compound, symmetry, system, functional, band gap of the r2SCAN run from which G0W0 starts [eV]
triclinic BaF8O2V2, P-1, -, derived from DFT (r2SCAN), 3.98
calcite-type BO3V, -, start: r²SCAN, DFT (r2SCAN), 0.40